RhAsTe [No. 198]; r²SCAN; average second-order on-site IFC of Rh atoms: 225 N/m; average second-order on-site IFC of As atoms: 180 N/m; average second-order on-site IFC of Te atoms: 198 N/m
CdZnSe2 [No. 8]; r²SCAN+rVV10; average second-order on-site IFC of Cd atoms: 95 N/m; average second-order on-site IFC of Zn atoms: 96 N/m; average second-order on-site IFC of Se atoms: 130 N/m
SnGeVO6 [P42nm]; r²SCAN+U; average second-order on-site IFC of Sn atoms: 431 N/m; average second-order on-site IFC of Ge atoms: 370 N/m; average second-order on-site IFC of V atoms: 365 N/m; average second-order on-site IFC of O atoms: 254 N/m
vacancy-ordered double perovskite Rb2TiCl6 [Fm-3m]; r²SCAN+rVV10; average second-order on-site IFC of Rb atoms: 24 N/m; average second-order on-site IFC of Ti atoms: 208 N/m; average second-order on-site IFC of Cl atoms: 75 N/m
GeSiSe3 [No. 12]; r²SCAN+rVV10; average second-order on-site IFC of Ge atoms: 97 N/m; average second-order on-site IFC of Si atoms: 230 N/m; average second-order on-site IFC of Se atoms: 128 N/m
Ca3Y3AgS8 [No. 166]; r²SCAN; average second-order on-site IFC of Ag atoms: 9 N/m; average second-order on-site IFC of Ca atoms: 82 N/m; average second-order on-site IFC of Y atoms: 130 N/m; average second-order on-site IFC of S atoms: 94 N/m
boron iodide [No. 176]; r²SCAN+rVV10; average second-order on-site IFC of B atoms: 216 N/m; average second-order on-site IFC of I atoms: 95 N/m
BaYSi4N7 [P63mc]; r²SCAN; average second-order on-site IFC of Ba atoms: 121 N/m; average second-order on-site IFC of Y atoms: 242 N/m; average second-order on-site IFC of Si atoms: 522 N/m; average second-order on-site IFC of N atoms: 351 N/m
LiNbO3-type magnesium metastannate; r²SCAN; average second-order on-site IFC of Mg atoms: 174 N/m; average second-order on-site IFC of Sn atoms: 422 N/m; average second-order on-site IFC of O atoms: 221 N/m
MgCoCr4O8 [No. 119]; r²SCAN+U; average second-order on-site IFC of Mg atoms: 198 N/m; average second-order on-site IFC of Co atoms: 194 N/m; average second-order on-site IFC of Cr atoms: 379 N/m; average second-order on-site IFC of O atoms: 243 N/m
chromium(II,III) oxide [No. 141]; r²SCAN+U; average second-order on-site IFC of Cr atoms: 287 N/m; average second-order on-site IFC of O atoms: 226 N/m
CaBe(PO4)F [P21/c]; r²SCAN; average second-order on-site IFC of Ca atoms: 118 N/m; average second-order on-site IFC of Be atoms: 284 N/m; average second-order on-site IFC of P atoms: 1046 N/m; average second-order on-site IFC of O atoms: 373 N/m; average second-order on-site IFC of F atoms: 131 N/m